At the scalar-relativistic r2SCAN level, a neutral Rb atom interacting with a neutral Nb atom in vacuum (lowest state found, φ defined by V(r) = (Z_1Z_2e²/4πε_0r)φ(r)) (remark: not checked against measurements) shows a screening function (0.3 Å apart) of 0.130, a screening function (0.35 Å apart) of 0.101, a screening function (0.4 Å apart) of 0.0812, a screening function (0.45 Å apart) of 0.0666, a screening function (0.5 Å apart) of 0.0529 and a screening function (0.6 Å apart) of 0.0345. According to scalar-relativistic r2SCAN, an isolated pair of neutral Ar and Cr atoms (lowest electronic state found, the interaction energy over the bare nuclei's repulsion) (remark: not checked against measurements) has a screening function (0.2 Å apart) of 0.267, a screening function (0.25 Å apart) of 0.211, a screening function (0.3 Å apart) of 0.166, a screening function (0.35 Å apart) of 0.132, a screening function (0.4 Å apart) of 0.106 and a screening function (0.45 Å apart) of 0.0857. According to scalar-relativistic r2SCAN, a neutral Si atom interacting with a neutral W atom in vacuum (lowest state found, φ defined by V(r) = (Z_1Z_2e²/4πε_0r)φ(r)) (remark: not checked against measurements; lacks spin-orbit coupling, which matters here) has a screening function (0.9 Å apart) of 0.0112, a screening function (1 Å apart) of 0.00788, a screening function (1.1 Å apart) of 0.00548, a screening function (1.2 Å apart) of 0.00382, a screening function (1.3 Å apart) of 0.00260 and a screening function (1.4 Å apart) of 0.00172. At the scalar-relativistic r2SCAN level, a neutral Na atom interacting with a neutral Ir atom in vacuum (lowest state found, φ defined by V(r) = (Z_1Z_2e²/4πε_0r)φ(r)) (remark: not checked against measurements) shows a screening function (0.25 Å apart) of 0.165, a screening function (0.3 Å apart) of 0.126, a screening function (0.35 Å apart) of 0.0987, a screening function (0.4 Å apart) of 0.0786, a screening function (0.45 Å apart) of 0.0633 and a screening function (0.5 Å apart) of 0.0511. According to scalar-relativistic r2SCAN, an isolated pair of neutral He and Rb atoms (lowest electronic state found, the interaction energy over the bare nuclei's repulsion) (remark: not checked against measurements) has a screening function (0.07 Å apart) of 0.585, a screening function (0.1 Å apart) of 0.490, a screening function (0.125 Å apart) of 0.426, a screening function (0.15 Å apart) of 0.371, a screening function (0.2 Å apart) of 0.285 and a screening function (0.25 Å apart) of 0.226. According to scalar-relativistic r2SCAN, a neutral Cr atom interacting with a neutral La atom in vacuum (lowest state found, φ defined by V(r) = (Z_1Z_2e²/4πε_0r)φ(r)) (remark: not checked against measurements; r2SCAN's free La atom has a configuration that isn't the lowest in CCSD(T)) has a screening function (1 Å apart) of 0.00726, a screening function (1.1 Å apart) of 0.00494, a screening function (1.2 Å apart) of 0.00338, a screening function (1.3 Å apart) of 0.00224, a screening function (1.4 Å apart) of 0.00145 and a screening function (1.5 Å apart) of 0.000895. According to scalar-relativistic r2SCAN, a neutral N atom interacting with a neutral Ni atom in vacuum (lowest state found, φ defined by V(r) = (Z_1Z_2e²/4πε_0r)φ(r)) (remark: not checked against measurements) has a screening function (0.9 Å apart) of 0.0105, a screening function (1 Å apart) of 0.00623, a screening function (1.1 Å apart) of 0.00323, a screening function (1.2 Å apart) of 0.00117, a screening function (1.3 Å apart) of -0.000183 and a screening function (1.4 Å apart) of -0.000997. According to scalar-relativistic r2SCAN, a neutral Si atom interacting with a neutral Te atom in vacuum (lowest state found, φ defined by V(r) = (Z_1Z_2e²/4πε_0r)φ(r)) (remark: not checked against measurements) has a screening function (1.2 Å apart) of 0.00637, a screening function (1.3 Å apart) of 0.00461, a screening function (1.4 Å apart) of 0.00320, a screening function (1.5 Å apart) of 0.00208, a screening function (1.6 Å apart) of 0.00118 and a screening function (1.8 Å apart) of -2.7e-05. According to scalar-relativistic r2SCAN, a neutral Cl atom interacting with a neutral Cd atom in vacuum (lowest state found, φ defined by V(r) = (Z_1Z_2e²/4πε_0r)φ(r)) (remark: not checked against measurements; the basis may hold a barely bound electron too tightly) has a screening function (0.45 Å apart) of 0.0765. According to scalar-relativistic r2SCAN, a neutral B atom interacting with a neutral Zn atom in vacuum (lowest state found, φ defined by V(r) = (Z_1Z_2e²/4πε_0r)φ(r)) (remark: not checked against measurements) has a screening function (1.4 Å apart) of 0.00244, a screening function (1.5 Å apart) of 0.00145, a screening function (1.6 Å apart) of 0.000789, a screening function (1.8 Å apart) of -0.000163 and a screening function (2 Å apart) of -0.000600. At the scalar-relativistic r2SCAN level, a neutral Cl atom interacting with a neutral Ti atom in vacuum (lowest state found, φ defined by V(r) = (Z_1Z_2e²/4πε_0r)φ(r)) (remark: not checked against measurements; r2SCAN's free Ti atom has a configuration that isn't the lowest in CCSD(T)) shows a screening function (1.4 Å apart) of 0.00299, a screening function (1.5 Å apart) of 0.00163, a screening function (1.6 Å apart) of 0.000597, a screening function (1.8 Å apart) of -0.000763 and a screening function (2 Å apart) of -0.00155. According to scalar-relativistic r2SCAN, an isolated pair of neutral O and Lu atoms (lowest electronic state found, the interaction energy over the bare nuclei's repulsion) (remark: not checked against measurements) has a screening function (0.2 Å apart) of 0.220, a screening function (0.25 Å apart) of 0.167, a screening function (0.3 Å apart) of 0.130, a screening function (0.35 Å apart) of 0.102, a screening function (0.4 Å apart) of 0.0796 and a screening function (0.45 Å apart) of 0.0632.